Calculated properties

Within r2SCAN with a full core hole, an O atom (neighbours Zn at 1.86 Å (which has 3 O), Ga at 1.93 Å (4 O), Ga at 1.98 Å (5 O); 3.73 Å from the defect) at an O vacancy (charge +2; the missing O was bonded to 2 In and 1 Zn; nearest metals In at 2.5 Å, Zn at 2.6 Å, In at 2.7 Å, Ga at 3.3 Å and Ga at 3.6 Å) in low-density amorphous InGaZnO4 (4.75 g/cm³) (broadened by 1 eV, energy scale aligned to the experimental peak of ZnO) (remark: not checked against measurements; a learned potential made the glass; the structure isn't a minimum in HSE06; includes a lasting rearrangement of the glass) is found to have a X-ray absorption cross-section σ at O K-edge peak 1 of 3 of 1.58 Mb, an absolute height of the 2nd of 3 peaks in the oxygen K-edge absorption spectrum of 0.50 Mb and an O K-edge XAS peak height (absolute cross section, 3rd of 3 peaks) of 0.47 Mb.